[PET-MAD-S 1.6 (machine-learned potential)] Bi₄SeS₃I₄ (space group Pm, monoclinic): modulus of rigidity (Hill average) = 7.40 GPa, polycrystalline Young's modulus (Hill) = 19.01 GPa, Γ-point frequency of the computational cell's topmost phonon branch = 294.2 cm⁻¹, νH = 0.285, polycrystalline P-wave velocity = 1.969 km/s, polycrystalline transverse sound velocity = 1.080 km/s
[SevenNet-l3i5 (machine-learned potential)] Rh₂Ni₃Y (space group P6/mmm, hexagonal): modulus of rigidity (Hill average) = 59.12 GPa, polycrystalline Young's modulus (Hill) = 157.7 GPa, C11 = 207.3 GPa, C12 = 113.4 GPa, C13 = 121.7 GPa, C33 = 324.6 GPa